a regular In-O bond near the interface of amorphous Al2O3 on amorphous InGaZnO4, 2.0 Å into the amorphous InGaZnO4 from interface 1, total charge 0, reaction: among the atoms of In-O + HF, a step that breaks In-O, In-O, In-O, In-O, Zn-O, O-Al and O-H and forms In-O, In-O, In-F, In-O, O-Al, O-Al and O-H by r2SCAN+rVV10 + transition-state theory with a kT/h prefactor (remark: one path at one site in one model; a more direct path may be much lower; not checked against measurements) -> log10 of the zero-point-energy-corrected forward reaction frequency in Hz (s⁻¹) at 125 °C 3.7, log10 of the zero-point-energy-corrected forward reaction frequency in Hz (s⁻¹) at 400 °C 7.7, zero-point-corrected log10 of the reverse reaction rate in s⁻¹ at 125 °C -2.7, zero-point-corrected log10 of the reverse reaction rate in s⁻¹ at 400 °C 3.9
Si2=N• dangling bond near the Si4O5N2/Si(001) interface, 4.6 Å into the amorphous Si4O5N2 from interface 2, total charge 0, reaction: N-H → bare N + H on a nearby anion by r2SCAN + transition-state theory with a kT/h prefactor (remark: one path at one site in one model; not checked against measurements) -> log10 of the zero-point-energy-corrected forward reaction frequency in Hz (s⁻¹) at 125 °C -19.8, log10 of the zero-point-energy-corrected forward reaction frequency in Hz (s⁻¹) at 400 °C -6.2, zero-point-corrected log10 of the reverse reaction rate in s⁻¹ at 125 °C 7.8, zero-point-corrected log10 of the reverse reaction rate in s⁻¹ at 400 °C 10.1
Si dangling bond with back-bonds to two Si and one O near the interface between SiO2 and Si0.75Ge0.25(001) pseudomorphic to Si, 0.7 Å into the Si0.75Ge0.25 from interface 2, total charge 0, reaction: Si-H → H in one of that atom's back bonds by RPBE + transition-state theory with a kT/h prefactor (remark: one path at one site in one model; the same calculation in HSE06 missed its lab check) -> log10 of the zero-point-energy-corrected forward reaction frequency in Hz (s⁻¹) at 125 °C -8.1, log10 of the zero-point-energy-corrected forward reaction frequency in Hz (s⁻¹) at 400 °C 0.7
Si dangling bond with mixed back-bonding (two O, one Si) near SiO2-covered Si(110), 1.4 Å into the amorphous SiO2 from interface 1, total charge 0, reaction: Si• + H2 → Si-H + H by r2SCAN+rVV10 + transition-state theory with a kT/h prefactor (remark: one path at one site in one model; the released atom ends up bonded, not free; the same calculation in HSE06 missed its lab check) -> log10 of the zero-point-energy-corrected forward reaction frequency in Hz (s⁻¹) at 125 °C 3.8, log10 of the zero-point-energy-corrected forward reaction frequency in Hz (s⁻¹) at 400 °C 7.7, zero-point-corrected log10 of the reverse reaction rate in s⁻¹ at 125 °C 4.8, zero-point-corrected log10 of the reverse reaction rate in s⁻¹ at 400 °C 8.3
non-defect In-O bond near the interface of a-InGaZn4O7 covered by a-Al2O3, 2.0 Å into the amorphous InGaZn4O7 from interface 2, total charge 0, reaction: among the atoms of In-O + HF, a step that breaks In-O, Zn-F, Zn-O, Zn-O, O-H and Al-O and forms In-F, Zn-O, Zn-O, Zn-F, O-Al, Al-O and O-H by r2SCAN + transition-state theory with a kT/h prefactor (remark: one path at one site in one model; a more direct path may be much lower; not checked against measurements) -> log10 of the zero-point-energy-corrected forward reaction frequency in Hz (s⁻¹) at 125 °C 8.0, log10 of the zero-point-energy-corrected forward reaction frequency in Hz (s⁻¹) at 400 °C 10.2, zero-point-corrected log10 of the reverse reaction rate in s⁻¹ at 125 °C 1.4, zero-point-corrected log10 of the reverse reaction rate in s⁻¹ at 400 °C 6.3
an O vacancy near the interface of HfO2/SiO2 on Si0.75Ge0.25(001) strained to Si, 1.2 Å into the amorphous SiO2 from interface 1, the upper (001) face of Si0.75Ge0.25 against SiO2, total charge 0, reaction: Si-Si + H2 → Si-H + H-Si by HISS + transition-state theory with a kT/h prefactor (remark: one path at one site in one model; not checked against measurements) -> log10 of the zero-point-energy-corrected forward reaction frequency in Hz (s⁻¹) at 125 °C -13.4, log10 of the zero-point-energy-corrected forward reaction frequency in Hz (s⁻¹) at 400 °C -2.4, zero-point-corrected log10 of the reverse reaction rate in s⁻¹ at 125 °C -32.8, zero-point-corrected log10 of the reverse reaction rate in s⁻¹ at 400 °C -13.9
a Si dangling bond (backed by two C and one N) near the interface of nitrided SiO2 on 4H-SiC(11-20), 0.6 Å into the 4H-SiC from interface 2, total charge 0, reaction: Si• + HF → Si-F + H by HISS + transition-state theory with a kT/h prefactor (remark: one path at one site in one model; not checked against measurements) -> log10 of the zero-point-energy-corrected forward reaction frequency in Hz (s⁻¹) at 125 °C 3.6, log10 of the zero-point-energy-corrected forward reaction frequency in Hz (s⁻¹) at 400 °C 7.6, zero-point-corrected log10 of the reverse reaction rate in s⁻¹ at 125 °C -11.4, zero-point-corrected log10 of the reverse reaction rate in s⁻¹ at 400 °C -1.2
Ge dangling bond with two Ge and one Si back-bond near the SiO2/Si0.25Ge0.75(001) interface, the Si0.25Ge0.75 relaxed, 0.5 Å into the Si0.25Ge0.75 from interface 2, total charge +1, reaction: Ge-H + H in a bond of the channel → bare Ge + H2 by r2SCAN + transition-state theory with a kT/h prefactor (remark: one path at one site in one model; the reactants have a lower arrangement; the same calculation in HSE06 missed its lab check) -> log10 of the zero-point-energy-corrected forward reaction frequency in Hz (s⁻¹) at 125 °C 1.6, log10 of the zero-point-energy-corrected forward reaction frequency in Hz (s⁻¹) at 400 °C 6.4